Simulation summary

Formula  Symmetry  Case  Method  Remark  Result
diffusion of the pair of substitutional Zr and a vacancy on Al sites in bulk L12 Al3Sc  -  -  RPBE  not checked against measurements  E_m 1.02 eV
TaN  P-6m2, hexagonal  vacancy-mediated migration of lanthanum, substitutional on the Ta site, paired with V_Ta  PBEsol on r²SCAN geometries  not checked against measurements; a structure wasn't relaxed in its final electronic state; activation energies built on it missed their lab check  barrier to migration parallel to the (001) plane 4.43 eV; E_m (3D), upper bound 4.52 eV; maximum saddle-point energy of the dopant-moving jumps, with the lowest dopant–vacancy pair as zero 1.31 eV